{"compound": "wurtzite GaN", "space_group": "P63mc", "system": "F on N's site next to P on N's site, in its lowest form at each charge", "method": "HSE06 hybrid DFT", "remark": "not checked against measurements", "P_min (q = 0), lowest principal value of the elastic dipole tensor P_ij (P > 0 for expansion) [eV]": 13.8, "intermediate eigenvalue of the elastic dipole tensor in charge state 0 (positive for lattice expansion) [eV]": 27.1, "elastic dipole tensor, max. principal value (q = 0, > 0 for expansion) [eV]": 32.7}
{"compound": "O in-diffusion at Al-terminated Al3Ta(110)", "system": "10.0 oxygen adatoms per square nanometer (7 per cell), all left on the surface but the most weakly bound, which moves from its best buried site no deeper than 2.15 Å to its best site 2.15 to 5 Å deep", "method": "r2SCAN+rVV10 + harmonic transition-state theory on rescaled rev-vdW-DF2 geometries and vibrations", "remark": "not checked against measurements; metastable, as a structure with another adatom moved lies over 1 eV lower", "log10 of the rate coefficient in 1/s at 200 °C": -11.7, "log10 of the rate coefficient in 1/s at 300 °C": -7.4, "log10 of the rate coefficient in 1/s at 400 °C": -4.4}
{"compound": "hydrogen at the coincidence-lattice interface of aluminum (111) with the titanium-terminated (111) face of TiN", "system": "optimal segregation site, A = 0.90 nm² per solute, coincidence lattice of 13:12 surface meshes, azimuthal rotation 16.1°, TiN strained by -1.7% and -1.7%", "method": "r2SCAN meta-GGA", "remark": "an idealized interface, with no sites tried inside the TiN", "d_min(H-Ti) at the H solute [Å]": 1.82, "d_min(H-Al) at the H solute [Å]": 1.89, "Bader charge of the H solute [e]": -1.00, "Voronoi volume V_V of solute H [Å^3]": 10.4}
{"compound": "H segregated at the Σ5 (310)[001] symmetric tilt grain boundary in fcc Rh", "system": "0.91 nm² per solute atom", "method": "RPBE", "remark": "only its sign in r2SCAN was checked against measurements", "change in ideal work of separation per segregant atom, Rice-Wang thermodynamic model, segregant at its most favourable site on either fracture surface (negative if embrittling) [eV]": -0.48}
{"compound": "amorphous SiO2 of ordinary density, built by bond switching", "system": "reaction Si-O + HF → Si-F + H-O of one molecule with one Si-O bond, at one 1.63 Å bond picked as typical, with the attacked Si bonded to 4 O, and the leaving O to 2 Si at an angle of 130° to the bond", "method": "r2SCAN+rVV10", "remark": "the glass is a bond-switching model", "zero-point energy correction to the pre-reaction complex energy (relative to the free gas and the empty glass) [eV]": 0.07, "ΔZPE‡ relative to the separated gas molecule and glass host [eV]": 0.00, "ZPE correction to ΔE_rxn (relative to the separated gas molecule and glass) [eV]": 0.11}
{"compound": "reaction Sc(cyclo[CCHCHCHCH])* → Sc* + cyclo[CCHCHCHCH]* on Al/Sc-terminated Al3Sc(111) precovered with 10.3 N per nm²", "system": "slab cell with a surface area of 1.16 nm²", "method": "optB88-vdW//rev-vdW-DF2", "remark": "the same calculation in rev-vdW-DF2 missed its lab check on clean surfaces' barriers; the surface itself rearranges; the layer rearranges into a higher form than its reference, and a lower one may exist; the barrier may be far too high, as the path may not begin at the reactant's lowest pose; the saddle has no imaginary mode on a rigid slab; may include a further rebuilding of the surface", "activation barrier relative to the adsorbed reactant [eV]": 1.20}
{"compound": "gas-phase dissociative electron attachment e⁻ + Si(allyl)H3 → SiH3⁻ + allyl", "method": "r2SCAN-D4//ωB97X-D3(BJ)", "remark": "not checked against measurements", "thermochemical threshold E_th(0 K) [eV]": 1.40}
{"compound": "an adatom of Te on free-standing monolayer GaTe", "method": "HSE06 hybrid DFT", "remark": "such sites, shapes and spins missed their lab check", "total spin moment, charge state +1 [μ_B]": 1, "total spin moment, charge state 0 [μ_B]": 0.0, "total spin moment, charge state -1 [μ_B]": 1, "total spin moment, charge state -2 [μ_B]": 0.0}
{"compound": "In-Ga-Zn oxide (amorphous, 1:3:6 metal atomic ratio)", "system": "In atom (neighbours O at 2.13, 2.13, 2.15, 2.16, 2.23 and 2.27 Å; nearest metal Zn at 3.07 Å; 3.29 Å from the defect) at an O vacancy holding one H (charge 0; as H on metal; the missing O was bonded to 1 Ga and 3 Zn; nearest metals Ga at 1.8 Å, Zn at 2.0 Å, Zn at 2.0 Å, Zn at 2.6 Å and In at 3.3 Å)", "method": "HSE06 on r2SCAN geometries", "remark": "a learned potential made the glass; this form is never the stable one in HSE06", "atomic s spin population ρ_s in the PAW sphere [electrons]": 0.001, "p-orbital spin population in the atom's PAW sphere [electrons]": 0.001, "net spin of d character in the atom's projector augmented-wave sphere [electrons]": 0.001}
{"compound": "the gas-phase dissociative electron attachment e⁻ + GeCl4(NHMe2) → GeCl3(NHMe2)⁻ (as loosely held pieces) + Cl", "method": "ωB97M-V//ωB97X-D3(BJ)", "remark": "not checked against measurements", "thermochemical threshold E_th(0 K) [eV]": -0.10}
{"compound": "gaseous Zn(nPr)", "system": "name: propylzinc", "method": "CCSD(T)//ωB97X-D3(BJ)", "remark": "not checked against measurements", "ionisation energy (vertical) [eV]": 6.97, "first adiabatic ionization energy [eV]": 6.83, "VEA [eV]": 0.74, "EA (adiabatic) [eV]": 0.86, "first VDE of the corresponding monoanion [eV]": 0.93}
{"compound": "splitting of surface-bound SiH4 into surface-bound SiH3 and one hydrogen adatom on the Si termination of C54-TiSi2(111) precovered with CH3CH(CH3)O at an areal density of 4.4 nm⁻²", "system": "slab cell with a surface area of 1.36 nm²", "method": "harmonic transition-state theory on RPBE//rev-vdW-DF2", "remark": "the layer has a lower arrangement that the search missed; the surface itself rearranges; counts from the reactant's rearranged layer; the top may be too high, as its layer is in a higher form than the reactant's; the search may have missed a lower arrangement of the layer", "log10 of the reactive uptake coefficient at 300 °C, excluding site blocking by the layer": -17.1}
{"compound": "MgF2(110) surface", "system": "reaction Mg(NMe2)* + F* → Mg vacancy + MgF(NMe2)(g) at a top Mg atom (originally bonded to 5 F), 1.58 nm² slab cell", "method": "rev-vdW-DF2//r2SCAN+rVV10", "remark": "not checked against measurements", "E_des of the etch product [eV]": 4.39}
{"compound": "Heusler MgNi2In", "space_group": "Fm-3m", "system": "geometry optimized at the r²SCAN level", "method": "r2SCAN meta-GGA", "ρ₀λ figure of merit in the constant-mean-free-path approximation [×10⁻¹⁶ Ω m²]": 7.57}
{"compound": "beta-Si3N4", "space_group": "P63/m", "system": "aluminum on the silicon site (AlSi), total magnetic moment 1 μB for q = 0 and 0 μB for q = -1", "method": "DD-r2SCAN", "remark": "from an extrapolated curve; such barriers missed their lab check, and real ones can be far lower", "classical barrier to hole trapping by the defect in charge state -1, from configuration-coordinate curves [eV]": 0.03, "non-radiative hole-capture barrier by Marcus theory, starting from charge state -1 [eV]": 0.01}
{"compound": "amorphous In-Ga-Zn oxide (In:Ga:Zn = 3:1:1)", "system": "O atom (bonded to 2 In, 1 Ga and 1 Zn; 3.53 Å from the defect) at an O vacancy (charge 0; the missing O was bonded to 3 In; nearest metals In at 1.7 Å, In at 2.0 Å, In at 2.6 Å, Zn at 3.3 Å and In at 3.6 Å)", "method": "r2SCAN meta-GGA", "remark": "such values missed their lab check; a learned potential made the glass", "oxygen-17 quadrupolar coupling C_Q [MHz]": 2.79, "electric field gradient asymmetry parameter": 0.41}